## antipolar orthorhombic (Pbca) ZrO2 with Sr on 6.25% of the cation sites and W on 6.25% of the cation sites, stress-free, one quasi-random Zr28Sr2W2O64 cell
r2SCAN+rVV10 results
mean Sr charge state from Bader partitioning, positive for electron loss: 1.59 e
mean Zr charge state from Bader partitioning, positive for electron loss: 2.68 e
mean W charge state from Bader partitioning, positive for electron loss: 3.14 e
mean O charge state from Bader partitioning, positive for electron loss: -1.32 e